Calculated properties

* Ag_S defect in a free-standing 2H-MoS2 monolayer: HSE06 (remark: not checked against measurements) formation energy when neutral (from fcc Ag and α-S) 3.21 eV
* V in place of Se in free-standing 2H-WSe2 (monolayer): rev-vdW-DF2 (remark: not checked against measurements) formation energy when neutral (from bcc V and solid Se) 4.06 eV
* H-adatom-decorated W_Mo in isolated 1L 2H-MoSe2: HSE06 (remark: the same atoms are lower as another defect; not checked against measurements) formation energy when neutral (from bcc W, H2 gas and bcc Mo) 2.10 eV
* W vacancy in free-standing monolayer 2H-WS2 under 4% biaxial tensile strain: HSE06 (remark: not checked against measurements) formation energy for charge state q = 0, with μ_W from body-centered cubic W 6.42 eV, formation energy at q = 0 under tungsten-rich conditions 6.42 eV, formation energy at q = 0 under sulfur-rich conditions 3.83 eV
* B on S's site in free-standing monolayer 1T-HfS2: HSE06 (remark: depends on the cell's size; not checked against measurements) formation energy when neutral (from α-B and α-S) 5.81 eV